substrate-free brookite-type TiO₂ film ((001) orientation, 6 cation layers), indexed with a = 9.2 Å, b = 5.4 Å, c = 5.1 Å, 2 × (O → NH) per 50 Å² on each surface | r2SCAN+rVV10 (remark: not checked against measurements; these methods wrongly put other TiO2 phases below rutile) | energy relative to the bulk rutile (P42/mnm) phase and free NH3 and H2O at 0 K: 500.9 meV per cation | energy of the crystal that it was cut from relative to the bulk rutile (P42/mnm) phase: -15.8 meV per cation